Compound & Symmetry & System & Functional & Result \\
\hline
cubic elpasolite Cs₂KInCl₆ & - & (110)-oriented surface, 11.5 Å film & PBEsol+D3(BJ) & theoretical band gap 3.31 eV \\
BaBiO₃ (barium bismuthate) & R3, #146 & lead substitutional on bismuth (site 2 of 2), 1 in 8 & DFT (LDA) & total spin magnetic moment of the cell 0.998 Bohr magnetons; largest atomic spin magnetic moment 0.062 Bohr magnetons \\